Simulation summary

Mg1 P1 Pt1 (space group P-6m2); DFT-PBEsol; density of states within about 0.2 eV of the Fermi level 0.325 states/eV per atom; mean Fermi velocity 8.753 10⁵ m/s; shear modulus (Hill average) 28.32 GPa; Young's modulus (Hill average) 78.20 GPa; elastic constant C11 242.9 GPa; elastic constant C12 178.5 GPa
Au1 Cu1 In4 (space group P4/mmm); DFT-PBEsol; density of states within about 0.2 eV of the Fermi level 0.337 states/eV per atom; shear modulus (Hill average) 27.72 GPa; Young's modulus (Hill average) 73.44 GPa; elastic constant C11 105.3 GPa; elastic constant C12 54.43 GPa; elastic constant C13 52.13 GPa
Mn3 Pt2 (space group P4/mmm); AM05 (remark: not the ground state; doubtful); density of states within about 0.2 eV of the Fermi level 0.820 states/eV per atom; spin polarisation near the Fermi level 11.77 %; largest spin moment on one atom 3.630 μB
Cu1 Ir2 Sn1 (space group Fm-3m); MS0; density of states within about 0.2 eV of the Fermi level 0.334 states/eV per atom; mean Fermi velocity 6.929 10⁵ m/s
As1 Pd5 Zn1 (space group P4/mmm), fixed MgPd<sub>5</sub>As cell; PBEsol+SOC; density of states within about 0.2 eV of the Fermi level 0.457 states/eV per atom
Mg2 Nb2 Ti1 (space group I4/mmm), fixed Mg<sub>2</sub>Hf<sub>2</sub>Ti cell; DFT-HSE06; density of states within about 0.2 eV of the Fermi level 0.913 states/eV per atom
CoSn2 (space group I4/mcm), -1.5% uniaxial strain along [110]; LDA+SOC; density of states within about 0.2 eV of the Fermi level 0.513 states/eV per atom
Ag1 Ru1 Ti1 Y1 (space group P4mm), fixed YScRuAg cell; DFT-r2SCAN; density of states within about 0.2 eV of the Fermi level 0.821 states/eV per atom; mean Fermi velocity 3.017 10⁵ m/s; Drude plasma energy (mean over directions) 3.572 eV; Drude plasma energy (in the basal plane) 3.598 eV; Drude plasma energy (along c) 3.518 eV; resistivity times mean free path, ρλ (mean over directions) 13.78 10⁻¹⁶ Ω m²
YScCu2Ga2 (space group P-3m1), at 3 GPa; HSEsol; density of states within about 0.2 eV of the Fermi level 0.309 states/eV per atom
Fe2 Li1 Si1 (space group Fm-3m); DFT-r2SCAN; density of states within about 0.2 eV of the Fermi level 0.938 states/eV per atom; mean Fermi velocity 3.292 10⁵ m/s; spin polarisation near the Fermi level -70.43 %; largest spin moment on one atom 2.833 μB
Ba1 O3 Ta1 (space group Pm-3m), fixed BaScO<sub>3</sub> cell; DFT-PBEsol; density of states within about 0.2 eV of the Fermi level 0.248 states/eV per atom; Drude plasma energy (mean over directions) 4.733 eV; resistivity times mean free path, ρλ (mean over directions) 15.46 10⁻¹⁶ Ω m²
TiIr (space group Cmmm), -0.75% biaxial strain in the (001) plane; DFT-HSE06; density of states within about 0.2 eV of the Fermi level 0.340 states/eV per atom; mean Fermi velocity 3.991 10⁵ m/s; energy relative to the unstrained cell 2.981 meV/atom; mean in-plane stress, positive in tension -4.342 GPa
Hf2 Se4 Te2 Zr1 (space group P3m1); optB88-vdW; density of states within about 0.2 eV of the Fermi level 0.214 states/eV per atom
Ag1 V1 (space group P4/nmm), fixed TiAg cell; revTPSS; density of states within about 0.2 eV of the Fermi level 0.984 states/eV per atom; spin polarisation near the Fermi level 52.02 %; largest spin moment on one atom 0.890 μB
Ni2 Pb1 Pt1 (space group I-4m2), fixed PtNi<sub>2</sub>Ga cell; LDA (VWN); density of states within about 0.2 eV of the Fermi level 0.459 states/eV per atom; mean Fermi velocity 5.483 10⁵ m/s; largest spin moment on one atom 0.000 μB
Ga2Si (space group C2/m), on the lattice of Ga2Al; LDA (VWN); density of states within about 0.2 eV of the Fermi level 0.388 states/eV per atom; mean Fermi velocity 12.10 10⁵ m/s
MoC (space group Cmcm), on the lattice of MoB; DFT-r2SCAN; density of states within about 0.2 eV of the Fermi level 0.448 states/eV per atom; mean Fermi velocity 5.604 10⁵ m/s
TiNi2As2 (space group P-3m1); DFT-PBEsol; density of states within about 0.2 eV of the Fermi level 0.899 states/eV per atom; Drude plasma energy (mean over directions) 4.884 eV; Drude plasma energy (in the basal plane) 4.753 eV; Drude plasma energy (along c) 5.135 eV; resistivity times mean free path, ρλ (mean over directions) 8.087 10⁻¹⁶ Ω m²; resistivity times mean free path, ρλ (in the basal plane) 8.409 10⁻¹⁶ Ω m²
Co1 Fe2 Ni2 Pt1 (space group P4mm); PBEsol+SOC; density of states within about 0.2 eV of the Fermi level 0.980 states/eV per atom; largest spin moment on one atom 2.693 μB; largest orbital moment on one atom, in size 0.070 μB
LaAg5 (space group F-43m); DFT-PBEsol; density of states within about 0.2 eV of the Fermi level 0.539 states/eV per atom; shear modulus (Hill average) 29.21 GPa; Young's modulus (Hill average) 79.57 GPa; elastic constant C11 132.2 GPa; elastic constant C12 77.88 GPa; elastic constant C44 30.66 GPa
S1 Se2 Te3 Zr3 (space group P1); HSE06+D3(BJ); density of states within about 0.2 eV of the Fermi level 0.038 states/eV per atom
As2 Cd1 Sn2 (space group R-3m); DFT (LDA); density of states within about 0.2 eV of the Fermi level 0.290 states/eV per atom
B2 Fe1 Mn3 (space group Fmm2); DFT-PBEsol; density of states within about 0.2 eV of the Fermi level 1.023 states/eV per atom; shear modulus (Hill average) 162.7 GPa; Young's modulus (Hill average) 422.1 GPa; Poisson's ratio (Hill average) 0.297; longitudinal speed of sound in a polycrystal 8.421 km/s; transverse speed of sound in a polycrystal 4.524 km/s
Ag3 Bi1 S4 (space group I-42m); r²SCAN+D4+SOC; density of states within about 0.2 eV of the Fermi level 0.402 states/eV per atom
C2 Ga1 Sn1 V4 (space group P-6m2), fixed V<sub>4</sub>GaGeC<sub>2</sub> cell; DFT-PBEsol; density of states within about 0.2 eV of the Fermi level 0.530 states/eV per atom
Ag1 As1 Ba1 (space group P-6m2); optB88-vdW; density of states within about 0.2 eV of the Fermi level 0.025 states/eV per atom; shear modulus (Hill average) 30.19 GPa; Young's modulus (Hill average) 75.90 GPa; elastic constant C11 111.6 GPa; elastic constant C12 43.33 GPa; elastic constant C13 21.26 GPa
Al1 Ba1 Zn2 (space group Fm-3m); DFT-r2SCAN (remark: doubtful); density of states within about 0.2 eV of the Fermi level 0.333 states/eV per atom
Ca1 Ge1 In1 (space group P6<sub>3</sub>/mmc); GAM; density of states within about 0.2 eV of the Fermi level 0.516 states/eV per atom
Hf2WSSe5 (space group P3m1); DFT-PBEsol; density of states within about 0.2 eV of the Fermi level 0.228 states/eV per atom
Al4 Sr1 Y1 (space group F-43m), (110) plane strained biaxially by -1%; DFT-r2SCAN; density of states within about 0.2 eV of the Fermi level 0.538 states/eV per atom; energy relative to the unstrained cell 1.968 meV/atom; mean in-plane stress, positive in tension -1.537 GPa
Au5 Sc1 (space group P-62m); revTPSS (remark: doubtful: the average over energy may be far from the value at the Fermi level itself, and can even change the other way); density of states within about 0.2 eV of the Fermi level 0.491 states/eV per atom
Al5 Cu3 (space group Fmm2), fixed Ag<sub>3</sub>Al<sub>5</sub> cell; DFT-PBEsol; density of states within about 0.2 eV of the Fermi level 0.391 states/eV per atom